{"compound": "NiSi", "space_group": "Pnma", "system": "dissolved Li, rich limits set by the pure elements or spontaneous vacancies, ignoring other compounds", "method": "PBEsol on r2SCAN geometries", "remark": "the same calculation in r2SCAN missed its lab check", "equilibrium activation energy of diffusion by Si vacancies, from its most stable site (Ni-rich) [eV]": 2.16, "equilibrium activation energy of diffusion by Si vacancies, from its most stable site (Si-rich) [eV]": 3.50}
{"compound": "TiSi2", "space_group": "Fddd, orthorhombic", "system": "solute Ga atoms, Δμi ≤ 0 and vacancy E_f ≥ 0 as the only bounds on the rich limits, no limits from other compounds", "method": "PBEsol on r2SCAN geometries", "remark": "the same calculation in r2SCAN missed its lab check", "equilibrium activation energy of diffusion by Si vacancies, from its most stable site (Ti-rich) [eV]": 2.52, "equilibrium activation energy of diffusion by Si vacancies, from its most stable site (Si-rich) [eV]": 3.52}
{"compound": "WSi2", "space_group": "I4/mmm, tetragonal", "system": "solute Li atoms, Δμi ≤ 0 and vacancy E_f ≥ 0 as the only bounds on the rich limits, no limits from other compounds", "method": "r2SCAN", "remark": "this method missed its lab check; may not be converged with the cell's size; this route is in doubt", "equilibrium activation energy of diffusion by Si vacancies, from its most stable site (W-rich) [eV]": 2.57, "equilibrium activation energy of diffusion by Si vacancies, from its most stable site (Si-rich) [eV]": 3.03}
{"compound": "CoSi2", "space_group": "Fm-3m", "system": "dissolved Mg, rich limits set by the pure elements or spontaneous vacancies, ignoring other compounds", "method": "RPBE on r2SCAN geometries", "remark": "the same calculation in r2SCAN missed its lab check; this route is in doubt", "equilibrium activation energy of diffusion by Si vacancies, from its most stable site (Co-rich) [eV]": 2.76, "equilibrium activation energy of diffusion by Si vacancies, from its most stable site (Si-rich) [eV]": 3.38}